Calculated properties

| Compound | Symmetry | Case | Method | Result |
|---|---|---|---|---|
| W7Co6 | R-3m | +2.4% biaxial strain in the (10-10) plane | SOGGA | electronic DOS in a window of about ±0.4 eV centered on the Fermi energy 0.958 states/eV per atom |
| Ga1 In1 Se2 | Fd-3m | - | PBEsol | electronic DOS in a window of about ±0.4 eV centered on the Fermi energy 0.364 states/eV per atom; G_VRH 17.75 GPa; Young's modulus E in the Hill approximation 48.20 GPa; ω_max(Γ) of the simulation cell 153.4 cm^-1; energy relative to the P4/mmm ordering -12.30 meV per atom; VRH Poisson's ratio 0.358 |